DFT results

crystal; symmetry; system; functional; remark; result
InGaSTe; P-3m1; -1% biaxial strain in the (0001) plane; r²SCAN+D3(BJ); without LO-TO splitting; highest phonon wavenumber at q = 0 (without LO–TO splitting) 289 cm^-1
ZrHfTiO; Immm; -; DFT-r2SCAN; -; mean interatomic distance between hafnium and its 2 nearest neighbouring atoms 2.205 Å
MgZn3O4; P-4m2; -; DFT-PBEsol; -; heat of formation -1.79 eV atom⁻¹
Ba2Se3; P-1; -; AFQMC; -; cohesive energy of the solid 4.140 eV atom⁻¹
MgAuZn2; I4/mmm; -; DFT-HSE06; -; average volume per atom 16.0 Å³ per atom
GeSi6C7; I-4m2; -; mBJ; -; theoretical electronic band gap 2.31 eV
WAl; Fd-3m; -; vdW-DF3-opt1; -; softest optical mode frequency at q = 0 (negative if unstable) 148.3 cm^-1
NbRhCu4; F-43m; under 3 GPa; PET-MAD-S 1.6 (machine-learned potential); without LO-TO splitting; highest phonon wavenumber at q = 0 (without LO–TO splitting) 402 cm^-1
AlLaAg2; R-3m; -; DFT-HSE06; -; heat of formation -0.32 eV atom⁻¹
Ti2MoZr6N3; C2/m; -3% strain along [010], no Poisson relaxation; DFT-r2SCAN; -; softest optical mode frequency at q = 0 (negative if unstable) 81.26 cm^-1
HfSn2O6; P-31m; ε_[0001] = +1.2%, uniaxial; PET-MAD-S 1.6+D3(BJ) (machine-learned potential); -; average volume per atom 12.1 Å³ per atom
Zr2SnS5Se; P3m1; under 3 GPa; r²SCAN+D3(BJ); -; "lattice parameter a 3.643 Å; unit-cell parameter c 16.91 Å; density 4.618 g/cc; mean nearest-neighbour distance 2.561 Å; shortest Se nearest-neighbour distance 2.665 Å; longest Se–neighbour distance in the first coordination sphere 2.665 Å"
Ta4C3O; Pm-3m; -; TM; doubtful: the cell and its end members may not have kept one structure; ΔH_mix relative to TaC (Fm-3m) and TaO (Fm-3m) -44.45 meV atom⁻¹
MgZn2O3; P3m1; -; DFT-PBEsol; -; incompressibility 137 GPa
RhAl3; Pm-3n; -; rVV10; -; DOS near E_F (about ±0.2 eV) 0.187 states/eV per atom
Pb2CdSnS4; R3m; -; BLYP; doubtful: this method may have relaxed the cell to another structure than the given one; theoretical direct gap E_g,dir 1.078 eV